Simulation summary

GeSe, isolated sheet
functional: DFT (LDA)
electron affinity: 3.6 eV

zinc blende AlP in F-43m, cubic, V(Al)⁰ center, 54-atom cell
functional: DFT-r2SCAN
remark: doubtful: the moment doesn't fit the electron count, so bands are partly filled on this k-mesh
net spin moment of the cell: 1.25 μB
largest spin moment on one atom: 0.138 μB

Ruddlesden–Popper Cs2CdCl4, (100) surface plane, 13.4 Å film
functional: DFT-PBE
mean distance to the nearest neighbour: 2.882 Å
distance between the film's outermost nuclei: 11.05 Å
shortest distance between two atoms: 2.541 Å

Nb6BiSb in Pm-3, neutral Sb vacancy, 32-atom cell, from the pure elements
functional: DFT-PBE
remark: doubtful: it includes the strain energy of another functional's geometry
defect formation energy: 5.0 eV

ordered MgGe0.5Si0.5O3 in R3, rhombohedral
functional: LAK
calculated widest gap near the Fermi level: 5.427 eV
calculated gap between filled and empty levels: 5.427 eV

InGa2AlP4 in C2
functional: DFT-PBEsol
energy of mixing from In3AlP4 and Ga3AlP4 in the I-42m structure: 9.749 meV/atom

YAgMg in P31m, trigonal, Mg(Ag)⁰ center, 27-atom cell, from the pure elements
functional: DFT-r2SCAN
defect formation energy: 0.2 eV

ordered ScAuSn0.5Ge0.5 in P-4m2, tetragonal
functional: DFT-PBEsol
remark: doubtful: the gap is so narrow that the bands may be inverted
hole mass (harmonic mean over directions): 0.289 m_e

LaLuTaNbO8 in P2, monoclinic
functional: MACE-MPA-0 (machine-learned potential)
highest zone-centre vibration of the computed cell: 763.5 cm⁻¹
energy of mixing from Lu2TaNbO8 and La2TaNbO8 in the P2 structure: 22.35 meV/atom

Ta3Si5Ge in C2
functional: DFT-PBEsol
mean distance from Si to its 14 nearest neighbours: 2.854 Å
mean distance from Ge to its 14 nearest neighbours: 2.861 Å

ordered In0.5Al0.5P0.5As0.5 in P3m1, trigonal
functional: PET-OMat-S+D3(BJ) (machine-learned potential)
shear modulus (Hill average): 31.89 GPa
Young's modulus (Hill average): 82.64 GPa
elastic constant C11: 110.9 GPa
elastic constant C12: 50.22 GPa
elastic constant C13: 36.71 GPa
elastic constant C33: 137.8 GPa

BaCrO2 in P4/mmm, tetragonal, Bi(Cr) center, 1 in 8
functional: DFT-PBE
lattice constant a: 4.123 Å
lattice constant c: 3.857 Å
mean distance from the doped site to its 4 nearest neighbours: 2.264 Å
change in volume per atom: 4.104 %

GaN, slab model of the (110) surface, about 11 Å thick, with In for the outermost Ga
functional: PBE+D4
electron affinity: 4.4 eV

GeSSe in P3m1, trigonal, S(i)⁰ center, 24-atom cell
functional: rev-vdW-DF2
remark: doubtful
density of states within about 0.4 eV of the Fermi level: 0.253 states/eV per atom

monoclinic CuF2, (010) surface plane, 11.6 Å film
functional: r2SCAN+D3(BJ)
work function: 7.4 eV

Pd2GeSi in Pmn21, (100) surface, 7.0 Å film
functional: DFT-PBEsol
mean distance to the nearest neighbour: 2.406 Å
distance between the film's outermost nuclei: 5.146 Å
shortest distance between two atoms: 2.339 Å

ordered Ga0.5In0.5Sb in P3m1, trigonal, (11-20) surface plane, 9.1 Å film
functional: HSEsol
calculated smallest direct gap: 1.506 eV
measured: bulk Ga0.5In0.5Sb (alloy, F-43m): band gap 0.43 eV

PdTaNbSe6 in Cm, sheet, 1 layer
functional: rVV10
remark: doubtful: it includes the strain energy of another functional's geometry
energy of formation: -0.5 eV per atom

γ-TiAl in P4/mmm, (110) surface, 8.0 Å film
functional: EAM (force field)
surface energy: 1.2 J/m²

2H-SiC, (11-20) surface plane, 10.8 Å film, hydrogen-capped
functional: GLLB-SC
calculated band gap: 4.5 eV
measured: bulk SiC (2H, P63mc): band gap 3.3 eV (298 K, indirect, approximate)

ZnTe in F-43m, cubic
functional: DFT-PBEsol
highest zone-centre vibration of the computed cell: 183.6 cm⁻¹

H4SnN2F2 in C2/m, monoclinic, isolated sheet, 1 layer
functional: r2SCAN+D3(BJ)
mean electron mass: 0.48 electron masses

ordered Sc0.5Al0.5N in R-3m, rhombohedral
functional: DFT-PBEsol
calculated band gap: 0.6 eV

CaMgTe2 in P3m1, neutral Mg interstitial, under +1.2% of biaxial strain in the (0001) plane, 36-atom cell
functional: DFT-PBEsol
largest shift of a host atom: 0.362 Å

Mo2WSeS5, isolated sheet
functional: DFT-HSE06
remark: doubtful
ionization potential: 6.0 eV

Li2TaNbO6 in R3, neutral O vacancy (site 1 of 2), 40-atom cell
functional: PBE0@PBE
calculated widest gap near the Fermi level: 4.101 eV
calculated gap between filled and empty levels: 1.753 eV

NiPdSi in Amm2, orthorhombic
functional: DFT-PBEsol
density of states within about 0.4 eV of the Fermi level: 0.268 states/eV per atom

AlCl3 in C2/m, monoclinic
functional: PBE+D3
calculated band gap: 5.1 eV

TiNbO4 in I-4m2, tetragonal
functional: DFT-r2SCAN
density of states within about 0.2 eV of the Fermi level: 0.425 states/eV per atom
spin polarisation near the Fermi level: 78.50 %
largest spin moment on one atom: 0.506 μB

CoF2 in P42/mnm, In substituting for Co, under -1.6% of biaxial strain in the (001) plane, 1 in 8
functional: DFT-r2SCAN
remark: doubtful: it includes the strain energy of another functional's geometry
substitution energy: 0.6 eV

ordered Mg0.5Zn0.5O in R-3m, rhombohedral, (11-20) surface plane, 4.6 Å film
functional: DFT (LDA)
electron affinity: 4.6 eV

InAlGaN3 in Pmm2, orthorhombic, V(Ga)⁰ center, 24-atom cell
functional: HSE06@PBE
calculated gap between filled and empty levels: 0.576 eV
net spin moment of the cell: 3 μB
largest spin moment on one atom: 0.284 μB